DFT results

PBE run on θ-TaN (P-6m2), +1.5% biaxial strain in the (0001) plane finished: min. optical phonon freq. at Γ (imag. as negative) = 493.1 cm^-1